Calculated properties

orthorhombic Sc2O2ClBr in Pmm2, 2D form, 1 layer by rVV10 -> cleavage energy 0.26 J/m²
MnGa2O4 in C2/m by BEEF-vdW (remark: not the ground state) -> net magnetic moment 0.71 μB per atom